tetragonal SrTiO3 (I4/mcm), vacancy of O next to a vacancy of Sr, charge +1, spin 1/2, on the O site with 4 Sr and 2 Ti at a mean 2.49 Å, about C1 symmetry, nucleus: Sr with 11 O at 2.58 to 2.82 Å, 2.58 Å from the atom with the most spin
functional: r2SCAN on HSE06 geometries
remark: this charge is never the stable one; some of the distortion may be the host's own
⁸⁷Sr QCC (eQV_zz/h): -24.0 MHz
spin density integrated over the atom's Voronoi cell: -0.003 electrons